Relaxed structures from a DFT study of the reaction HCOOH* → HCO* + OH* on Mo(110) precovered with 4.5 N(CH3)2 per nm²

They can include metastable forms and reference structures, such as a clean host or a free molecule. Learned potentials proposed many of the starting structures, and made any amorphous part.

A slab (C10H30Mo64N5), relaxed in rev-vdW-DF2 with the first 32 atoms held:
109
Lattice="10.9074 0 0 -3.6358 10.2836 0 0 0 22.5" pbc="T T F"
Mo 0 0 6
Mo 2.727 0 6
Mo 5.454 0 6
Mo 8.181 0 6
Mo -0.909 2.571 6
Mo 1.818 2.571 6
Mo 4.545 2.571 6
Mo 7.272 2.571 6
Mo -1.818 5.142 6
Mo 0.909 5.142 6
Mo 3.636 5.142 6
Mo 6.363 5.142 6
Mo -2.727 7.713 6
Mo 0 7.713 6
Mo 2.727 7.713 6
Mo 5.454 7.713 6
Mo 0.909 1.285 8.226
Mo 3.636 1.285 8.226
Mo 6.363 1.285 8.226
Mo 9.089 1.285 8.226
Mo 0 3.856 8.226
Mo 2.727 3.856 8.226
Mo 5.454 3.856 8.226
Mo 8.181 3.856 8.226
Mo -0.909 6.427 8.226
Mo 1.818 6.427 8.226
Mo 4.545 6.427 8.226
Mo 7.272 6.427 8.226
Mo -1.818 8.998 8.226
Mo 0.909 8.998 8.226
Mo 3.636 8.998 8.226
Mo 6.363 8.998 8.226
Mo 2.721 0.018 10.447
Mo 5.445 0.005 10.447
Mo 0.89 5.152 10.442
Mo -2.706 7.703 10.446
Mo 0.015 7.705 10.437
Mo 8.157 0.016 10.467
Mo 10.88 0.028 10.481
Mo 7.301 2.541 10.482
Mo -0.889 2.554 10.456
Mo 1.834 2.563 10.453
Mo 4.558 2.56 10.455
Mo 3.62 5.159 10.477
Mo 6.328 5.179 10.483
Mo 9.055 5.171 10.47
Mo 2.753 7.684 10.472
Mo 5.49 7.675 10.491
Mo 2.745 3.821 12.537
Mo -0.029 3.863 12.519
Mo 8.172 3.874 12.531
Mo -1.826 9.017 12.528
Mo 0.915 9.022 12.535
Mo 3.662 8.988 12.532
Mo 6.362 8.978 12.54
Mo 3.656 1.282 12.611
Mo 5.471 3.844 12.552
Mo 0.925 1.245 12.682
Mo 6.359 1.335 12.703
Mo -0.892 6.397 12.672
Mo 1.767 6.448 12.656
Mo 9.109 1.29 12.896
Mo 4.469 6.44 12.931
Mo 7.281 6.441 12.936
N 7.567 1.145 14.508
N -0.221 1.487 14.506
N 2.771 6.243 14.538
N -1.963 6.702 14.525
H -0.116 3.652 14.641
N 5.859 6.275 14.605
H -1.939 8.885 14.617
H 3.077 4.103 14.713
H 3.94 9.29 14.698
H 5.61 4.144 14.81
H 7.657 3.196 14.982
H 2.158 8.229 14.995
H 8.952 4.681 15.148
H 5.844 8.334 15.065
H 7.054 9.733 15.056
C -1.709 7.971 15.215
C -0.023 2.726 15.254
C 2.641 4.975 15.261
C 3.769 10.21 15.297
C 5.845 5.049 15.408
C -0.06 0.431 15.512
C 7.459 2.237 15.477
H 1.583 4.773 15.49
C -1.725 5.674 15.548
C 2.293 7.26 15.492
H -0.655 8.049 15.536
C 5.839 7.368 15.582
H 0.981 2.736 15.716
H 2.756 10.163 15.738
H 0.96 0.452 15.946
H 6.444 2.28 15.921
H 6.811 4.875 15.905
H -0.665 5.676 15.877
H 1.312 6.958 15.906
H -0.776 2.847 16.058
H -2.351 8.085 16.113
H 4.508 10.155 16.122
H 3.184 4.994 16.226
H 5.079 5.113 16.2
H 4.933 7.321 16.213
H 10.128 0.566 16.345
H 8.183 2.101 16.306
H 6.711 7.312 16.258
H 8.565 5.862 16.45
H 2.984 7.382 16.351
